DFT results

compound	space group	case	method	remark	result
Lu2SbO2	I4/mmm	on the lattice of La2SbO2	OFR2	-	near-Fermi-level density of states (DOS, window half-width ≈ 0.2 eV) 0.149 states/eV per atom
Zr2ZnGe (zirconium zinc germanide)	No. 123	-	HSE06	doubtful: it includes the strain energy of another functional's geometry	ΔE_f -0.38 eV/atom
RuWP2 (ruthenium tungsten phosphide)	No. 194	-	r²SCAN	-	ΔE_f -0.44 eV/atom
TiSnTe4 (titanium tin telluride)	No. 156	keeping the ZrSnTe4 lattice	PBEsol+DMFT	-	largest screened d-shell local moment in the paramagnetic phase 0.119 μB; largest instantaneous d-shell moment m_inst 1.498 μB; mass enhancement m*/m 1.049
Pd-Mg-In compound Pd4Mg3In5	No. 215	-	HISS	-	average volume per atom 21.3 Å³ per atom
ordered Ga0.5Al0.5P0.75Sb0.25	No. 5	pressurized to 1.5 GPa	HSE06	-	longest Sb bond length in the first coordination shell 2.591 Å; dilatation ΔV/V -1.821 %
Hf4CN2	No. 139	-	PET-OMat-S (machine-learned potential)	-	ΔE_f -1.37 eV/atom
PbNb2GaSb2 (lead niobium gallium antimonide)	No. 115	-	r²SCAN	-	near-Fermi-level density of states (DOS, window half-width ≈ 0.2 eV) 0.374 states/eV per atom
SnZr3STe7	P3m1	-3.6% biaxial strain in the (0001) plane, other dimensions held	optB88-vdW	-	near-Fermi-level density of states (DOS, window half-width ≈ 0.4 eV) 0.391 states/eV per atom
Nb-Ru-Cu compound Nb2RuCu	No. 65	-	GAM	-	near-Fermi-level density of states (DOS, window half-width ≈ 0.2 eV) 0.879 states/eV per atom; average electron speed at the Fermi level 4.030 10⁵ m/s
Sc2SbBi	No. 194	+1.5% biaxial strain parallel to (0001), zero out-of-plane strain	rSCAN	-	computed band-gap energy 0.00 eV
Hf-Ru-Rh-Ga compound HfRuRhGa	No. 216	biaxially strained by +4.5% in the (001) plane	N12	-	average volume per atom 15.8 Å³ per atom
Cu2CdTiSTe3	No. 8	-	r²SCAN	-	electron band mass 0.80 mₑ
ordered YPd2Al0.5Ga1.5	No. 38	-	optB86b-vdW	doubtful: it includes the strain energy of another functional's geometry	ΔE_f -0.80 eV/atom
ordered HgSe0.25S0.5Te0.25	No. 6	-	r2SCAN+D3(BJ)-ATM	-	average volume per atom 28.8 Å³ per atom
NbRhAl2	P4/mmm	-	r2SCAN-L	-	average volume per atom 14.9 Å³ per atom
MgRh2PtB (magnesium rhodium platinum boride)	No. 123	-	TM	-	ΔE_f -0.42 eV/atom
Ag-Al compound Ag3Al5	No. 38	-	MACE-MPA-0 (machine-learned potential)	without LO-TO splitting	highest phonon wavenumber at q = 0 (without LO–TO splitting) 262 1/cm
Re-Rh compound ReRh2	No. 63	biaxially strained by +1% in the (010) plane	PBEsol	-	wavenumber of the lowest-lying optical phonon at the Brillouin zone centre (negative if imaginary) 104.5 1/cm
SrAgO2 (strontium silver oxide)	No. 12	-	PBEsol	without LO-TO splitting	highest phonon wavenumber at q = 0 (without LO–TO splitting) 525 1/cm
BaMgS2O8	No. 148	-	r²SCAN	doubtful: two programs disagree under PBEsol	average lattice thermal conductivity at 300 K 2.696 W/m-K; lattice thermal conductivity κ_L along c at 300 K 1.834 W/m-K; average κ_L at 300 K (isotopically pure) 2.708 W/m-K
AlBN2	No. 160	shear strain of +1.5% between the [1-100] and [0001] directions	GW (G₀W₀@PBEsol)	-	computed band-gap energy 4.06 eV
HfNb2TaN4	P3m1	-	PET-OMat-S (machine-learned potential)	-	bulk modulus K 315 GPa
Cd2ZnSe3 (cadmium zinc selenide)	No. 156	-	Stillinger-Weber (force field)	-	average volume per atom 25.9 Å³ per atom
Ga2S2Te	No. 9	-	r²SCAN	-	direction-averaged hole mass m_h (harmonic mean) 0.671 mₑ
Lu4Ir2AgAuC2	No. 139	-	r²SCAN	-	near-Fermi-level density of states (DOS, window half-width ≈ 0.2 eV) 0.245 states/eV per atom
Y-Zn-Al-Ga compound Y6Zn3AlGa2	No. 71	+3.6% [001] uniaxial strain, lateral dimensions fixed	PBEsol	-	wavenumber of the lowest-lying optical phonon at the Brillouin zone centre (negative if imaginary) 58.66 1/cm
CsO4I	No. 216	-	RS-DDH	-	computed lowest direct bandgap 7.206 eV
Lu2Ge2O7	No. 12	-	r²SCAN	doubtful	direction-averaged hole mass m_h (harmonic mean) 2.749 mₑ
LiSr2BiO (lithium strontium bismuth oxide)	No. 123	-	HSE06	-	computed lowest direct bandgap 0.447 eV
Zr-Ir-Bi compound ZrIrBi	No. 216	-	MN15-L	-	direction-averaged hole mass m_h (harmonic mean) 0.240 mₑ
ordered Sn0.5Si0.5O2	No. 13	-	WC	-	electron band mass 0.28 mₑ